* Han blue (BaCuO10Si4): r2SCAN+U fully spin-polarised energy range at the top of the valence band 0.57 eV, opposite-spin conduction band edge above the CBM 1.69 eV
* CrLuO6Sr2 in C2/m, #12: r2SCAN+U fully spin-polarised energy range at the top of the valence band 0.35 eV, opposite-spin conduction band edge above the CBM 0.96 eV
* As2EuNaO7 in C2, #5: r2SCAN meta-GGA fully spin-polarised energy range at the top of the valence band 0.66 eV, opposite-spin conduction band edge above the CBM 3.27 eV
* Cr2MgO10P2 in P1, #1: r2SCAN+U fully spin-polarised energy range at the top of the valence band 1.10 eV, opposite-spin conduction band edge above the CBM 1.93 eV
* CuO8Se2Sr in P-1, #2: r2SCAN+U fully spin-polarised energy range at the top of the valence band 0.24 eV, opposite-spin conduction band edge above the CBM 1.38 eV
* BaF6Os in R-3, #148: r2SCAN meta-GGA fully spin-polarised energy range at the top of the valence band 0.67 eV, opposite-spin conduction band edge above the CBM 2.34 eV
* Tl3UF8 in I4/mmm: r2SCAN+U fully spin-polarised energy range at the top of the valence band 0.92 eV, opposite-spin conduction band edge above the CBM 0.74 eV
* Ca2CoO6Re in P2_1/c, #14: r2SCAN+U fully spin-polarised energy range at the top of the valence band 1.66 eV, opposite-spin conduction band edge above the CBM 0.46 eV
* AgCl6CsNp in Imma, #74: r2SCAN+U fully spin-polarised energy range at the top of the valence band 0.08 eV, opposite-spin conduction band edge above the CBM 0.80 eV
* Ba2H6MnO16P4 in P2_1/c, #14: r2SCAN+U fully spin-polarised energy range at the top of the valence band 1.31 eV, opposite-spin conduction band edge above the CBM 0.17 eV
* Au3F8 in P2_1/c, #14: r2SCAN+rVV10 fully spin-polarised energy range at the top of the valence band 0.22 eV, opposite-spin conduction band edge above the CBM 0.68 eV
* CuF6Fr2 in I4/mmm, #139: r2SCAN meta-GGA fully spin-polarised energy range at the top of the valence band 0.65 eV, opposite-spin conduction band edge above the CBM 0.53 eV
* Br6Fr2Mo in Fm-3m, #225: r2SCAN+U+rVV10 fully spin-polarised energy range at the top of the valence band 0.13 eV, opposite-spin conduction band edge above the CBM 1.37 eV
* Cl6Cs2RbTi in C2/m, #12: r2SCAN+U+rVV10 fully spin-polarised energy range at the top of the valence band 1.85 eV, opposite-spin conduction band edge above the CBM 0.63 eV
* F6MoRb2 in P-3m1, #164: r2SCAN+U fully spin-polarised energy range at the top of the valence band 2.99 eV, opposite-spin conduction band edge above the CBM 1.04 eV
* RbBaMoF6 in P-31c: r2SCAN+U fully spin-polarised energy range at the top of the valence band 3.02 eV, opposite-spin conduction band edge above the CBM 0.09 eV